Computed values

[a mean-field microkinetic model on RPBE//rev-vdW-DF2 (worse than guessing on published processes)] Co(iPr-amd)2 plus (CH3)2NNH2 thermal ALD route to Co on Co(0001), precursor dosed first, doses: 10 Pa for 2 s then 100 Pa for 10 s, with 5 s purges, iPr-amd: N,N'-diisopropylacetamidinate (remark: this model missed its lab check; the precursor already loosens a ligand as it lands; the model has no sink for the precursor's carbon, so any that stays limits growth; the precursor may be bound too weakly, as this method favours another spin; saturation is unsure, as dense layers rebuild the surface; no growth of Co; that may be false, as this functional puts deposition too far uphill): net Co loading per cycle at T = 100 °C = 0.00 atoms/nm², net Co loading per cycle at T = 200 °C = 0.00 atoms/nm², net Co loading per cycle at T = 300 °C = 0.00 atoms/nm², net Co loading per cycle at T = 400 °C = 0.00 atoms/nm²
[a mean-field microkinetic model on rev-vdW-DF2 (worse than guessing on published processes)] thermal ALD, film: CoSi2, starting surface: CoSi2(111), Si-terminated, pulse sequence: Co(CO)3(NO), SiHCl3, H2, doses: 10 Pa for 2 s then 100 Pa for 10 s then 100 Pa for 10 s, with 5 s purges (remark: this model missed its lab check; the model has no sink for the precursor's carbon, so any that stays limits growth; some by-products' volatility is assumed; saturation is unsure, as dense layers rebuild the surface; no growth of CoSi2, with solid SiO2 favoured; that may be false, as this functional puts deposition too far uphill): net Co loading per cycle at T = 300 °C = 0.15 atoms/nm², net Si loading per cycle at T = 300 °C = 0.28 atoms/nm²